Simulation summary

## NbSe2F2 (space group C2/m)
vdW-DF-cx results
exfoliation energy per unit area: 17.9 meV/Å^2

## C6H2O4Cl2 (space group P21/c)
r2SCAN+D4 results
formation energy: -0.51 eV per atom

## sodium nickel arsenide (NaNiAs) (space group P4/nmm)
r2SCAN+rVV10 results
atomic volume: 17.5 Å³/atom

## BaCdO2 (space group P3121)
r2SCAN+rVV10 results
theoretical lowest direct bandgap: 2.08 eV

## Sr2CrSbO6 (space group Fm-3m)
DFT (PBE) results
G-modulus: 99 GPa
Young's modulus: 243 GPa

## rubidium chromium chloride (Rb4Cr3Cl10) (space group P-1)
r2SCANh results
r2SCANh band gap: 3.10 eV
difference between the direct and fundamental band gaps (r2SCANh): 0.00 eV

## sodium zirconium selenide (Na2ZrSe3) (space group P63/mcm)
DFT (PBE) results
net magnetic moment μ: 0.00 μ_B/atom

## thorium platinum germanide (ThPt2Ge2) (space group I4/mmm)
DFT (r2SCAN) results
atomic volume: 19.4 Å³/atom

## LiFeSi2O6 (space group P21)
r2SCAN+U results
formation energy: -2.56 eV per atom

## molybdenum phosphide (MoP5) (space group P21/m)
DFT (r2SCAN) results
atomic volume: 17.8 Å³/atom

## AgNO2 (space group Imm2)
DFT (r2SCAN) results
net magnetic moment μ: 0.00 μ_B/atom

## NaSnSb (space group P3m1)
DFT (r2SCAN) results
theoretical lowest direct bandgap: 0.77 eV

## AcPaO4 (space group Pmmn)
DFT (r2SCAN) results
formation energy: -3.93 eV per atom

## calcium iridium platinum boride (Ca2Ir2Pt7B5) (space group Cm)
DFT (r2SCAN) results
net magnetic moment μ: 0.00 μ_B/atom

## Li4Zn2Si3 (space group I-4)
DFT (r2SCAN) results
atomic volume: 14.5 Å³/atom

## SbCl3F2 (space group I-4)
r2SCAN+D4 results
net magnetic moment μ: 0.00 μ_B/atom

## sodium calcium tantalum oxide (NaCa2Ta3O10) (space group I-4m2)
r2SCANh results
net magnetic moment μ: 0.00 μ_B/atom

## thallium barium tantalum oxide (TlBa2TaO6) (space group Fm-3m)
hybrid DFT (HSE06) results
theoretical E_gap: 3.95 eV

## Pb2(PO4)I (space group P-1)
DFT (r2SCAN) results
formation energy: -1.83 eV per atom

## terbium indium fluoride (TbInF6) (space group Fm-3m)
DFT (r2SCAN) results
remark: 4f moments left out
net magnetic moment μ: 0.00 μ_B/atom

## Y(BH4)H2 (space group P-3)
DFT (PBE) results
net magnetic moment μ: 0.00 μ_B/atom

## EuBe(BF4)F3 (space group R3m)
DFT (r2SCAN) results
theoretical E_gap: 1.76 eV

## praseodymium cobalt iridium oxide (Pr4CoIr3O14) (space group R-3m)
r2SCAN+U results
formation energy: -2.25 eV per atom

## Mn3Fe3BP2 (space group P-62m)
DFT (r2SCAN) results
atomic volume: 10.9 Å³/atom